formula; system; method; remark; TS energy shift, covered minus clean surface, gas-referenced [eV]
reaction Ti(CH3)2Cp2* + H* → Ti(CH3)Cp2* + CH4* on Si-terminated C54-TiSi2(111) precovered with 13.2 H per nm²; surface cell area 1.82 nm²; r2SCAN+rVV10//rev-vdW-DF2; "the same calculation in rev-vdW-DF2 missed its lab check on clean surfaces' barriers; the layer has a lower arrangement that the search missed; the surface itself rearranges; the search may have missed a lower arrangement of the layer; may include a further rebuilding of the surface; only an estimate, as no saddle converged; the clean surface's cell may differ in width"; 0.26
dissociation of adsorbed MoBr4 into adsorbed MoBr3 and Br on NH-precovered Mo(110) (10.7 NH per nm²); surface cell area 1.12 nm²; rev-vdW-DF2; "this method missed its lab check on clean surfaces' barriers; the clean surface's value is doubtful"; 3.22